First-principles data

According to DFT-PBEsol, wolframite-type MgMoO4 (P2/c) has a bulk modulus of 137 GPa.

At the MACE-MPA-0 (machine-learned potential) level, Ir₃CuAl₄ (P4/mmm) shows a bulk modulus of 223 GPa.

At the PET-OMAD-S+D3(BJ) (machine-learned potential) level, CsRbPbCd2Se4 (Cm) shows a bulk modulus of 30 GPa.

At the HSEsol level, Sc₄P₃Se (Pm3̄m) shows a bulk modulus of 108 GPa.

At the PET-OMat-S (machine-learned potential) level, Ti₄FeCoIn₂ (P1̄) shows a bulk modulus of 97 GPa.

At the PET-OMat-S+D3(BJ) (machine-learned potential) level, MgCuAgTiS4 (I-4) shows a bulk modulus of 72 GPa.

At the SevenNet-l3i5 (machine-learned potential) level, Co₈Cu (I4/mmm) shows a bulk modulus of 161 GPa.

According to PET-MAD-S 1.6 (machine-learned potential), Ba₃SrCd₄Sb₄Br₄ (Pm) has a bulk modulus of 27 GPa.

According to DFT-PBEsol, CaMgP (I4/mmm) has a bulk modulus of 59 GPa.

At the PET-OMat-S (machine-learned potential) level, Mg₂La₈In (C2/m) shows a bulk modulus of 30 GPa.

According to PET-OMAD-S (machine-learned potential), SrPtWO6 (P312) has a bulk modulus of 103 GPa.

At the PET-OMat-S (machine-learned potential) level, Co₃Pt₃Cu (R3m) shows a bulk modulus of 190 GPa.

According to PET-OMAD-S (machine-learned potential), CsCuTiSe₃ (P2₁/m) has a bulk modulus of 34 GPa.

According to DFT-PBEsol, Mn2FeNi (I-4m2) (remark: doubtful) has a bulk modulus of 182 GPa.

At the DFT-r2SCAN level, K₂NiTe₂ (C2/m) shows a bulk modulus of 26 GPa.

According to MACE-MPA-0+D3(BJ) (machine-learned potential), BeHgS₂ (I4̄2d) has a bulk modulus of 79 GPa.